Computed values

## cubic diamond (C), Mg_C-Ge_C complex, charge +1, spin 1/2, about Cs symmetry, nucleus: C with 4 C at 1.49 to 1.54 Å, 2.42 Å from the atom with the most spin
HSE06 results
¹³C isotropic hyperfine parameter a_iso: 6.22 MHz
¹³C anisotropic hyperfine parameter b (A∥ = a + 2b): 2.55 MHz
atomic spin population (Voronoi partitioning): 0.016 electrons
s contribution to the site's PAW-sphere spin magnetisation: 0.001 electrons
site-projected net spin of p character (PAW sphere): 0.011 electrons